diamond (carbon), substitutional Sc, charge 0, spin 1/2, about Cs symmetry, nucleus: C with 4 C at 1.52 to 1.54 Å, 3.63 Å from the atom with the most spin, mean of 2 alike
functional: hybrid DFT (HSE06)
smallest-magnitude principal component of the carbon-13 HFC tensor: 5.86 MHz
¹³C hyperfine principal value A2 (intermediate in magnitude): 6.06 MHz
A(¹³C) principal value (largest in magnitude): 9.53 MHz
core contribution to A_iso(¹³C): -0.88 MHz